Compound  Symmetry  Theory  Plasma frequency [eV]  Rms Fermi velocity [×10⁵ m/s]  Resistivity times mean free path [×10⁻¹⁶ Ω m²]  Lowest plasma frequency [eV]  Highest plasma frequency [eV]  Resistivity times mean free path along best axis [×10⁻¹⁶ Ω m²]
Sc4SiTeSe2  P2/m  r²SCAN  3.53  4.93  20.7  2.73  4.03  16.5